Calculations on PrAl22O34 (praseodymium aluminum oxide) [#1] with r²SCAN yield a bulk modulus B of 161 GPa.
With r²SCAN, we obtain for LaMg4Sn2 intermetallic [#136] a bulk modulus B of 51 GPa.